crystal; space group; system; functional; remark; result
ordered In0.75Al0.25N; P3m1; neutral native nitrogen interstitial (N_i), supercell of 32 atoms; PBE; -; maximum change in position of a host atom 0.671 angstrom
Bi1 Cl4 Tl1; Cmmm; (010) slab, 20.2 Å thick film; PBEsol; -; "mean nearest-neighbor separation 2.767 angstrom; separation of the film's two opposite outermost atomic planes 19.15 angstrom; minimum atomic pair distance r_min 2.659 angstrom"
Li1 Pt7; Fm-3m; copper-on-platinum substitution (Cu_Pt) (next to 2 Li and 10 Pt), 1-in-28 replacement; PBEsol; doubtful; substitution energy E_sub 0.12 eV
C1 Hf4 N2; I-4m2; neutral vacancy on the nitrogen sublattice (V_N) (site 1 of 2), supercell of 35 atoms; r²SCAN+rVV10; -; electronic density of states near the Fermi level (within about 0.4 eV) 0.456 states/eV per atom